r2SCAN on HSE06 geometries gives a pair made of sulfur substituting for oxygen and silicon substituting for hafnium (S_O–Si_Hf) in baddeleyite-type HfO2 (charge -1, spin 1/2, on the O site with 4 Hf at a mean 2.20 Å, about C1 symmetry, nucleus: O with 3 Hf at 2.08 to 2.15 Å, 2.72 Å from the atom with the most spin) (remark: this charge is never the stable one; in a test radical the isotropic part was over 25% off the all-electron value) a ¹⁷O A_iso of -37.2 MHz and an A_dip(¹⁷O) (A∥ = A_iso + 2A_dip) of -2.97 MHz.